Simulation summary

Q: What does phonons alone in PBEsol, at 300 K give for Cd<sub>2</sub>PdMg<sub>6</sub> [P-62m, No. 189]?
A: The 300 K mean free path of conduction electrons is 17.5 nm.

Task: estimate the DFT-r2SCAN result for SnBaRb<sub>2</sub>F<sub>6</sub> [R3, No. 146].
Answer: computed energy gap 4.7 eV